DFT results

According to HSE06 on r2SCAN geometries, an O atom (bonded to 4 In; 3.48 Å from the defect) at an O vacancy (charge 0; the missing O was bonded to 3 In; nearest metals In at 1.8 Å, In at 2.3 Å, In at 2.3 Å, In at 3.1 Å and In at 3.6 Å) in amorphous In-Ga-Zn oxide (In:Ga:Zn = 10:1:1) (remark: such values missed their lab check; a learned potential made the glass; it may ionize in a larger cell) has a nuclear quadrupole coupling constant C_Q of ¹⁷O of 1.97 MHz.
According to r2SCAN+SOC + Boltzmann transport with a constant mean free path, TaFeP in Pnma (r2SCAN structure, axes b < a < c) (remark: not checked against measurements) has a transverse Lorentz-force magnetoresistance Δρ/ρ (mean over three axes, B × MFP = 100 T nm) of 1.5 %, a transverse Lorentz-force magnetoresistance Δρ/ρ (mean over three axes, B × MFP = 1000 T nm) of 57 %, an orbital contribution to the longitudinal magnetoresistance at Bλ = 100 T nm, averaged over x, y and z of 0.46 % and an orbital contribution to the longitudinal magnetoresistance at Bλ = 1000 T nm, averaged over x, y and z of 11 %.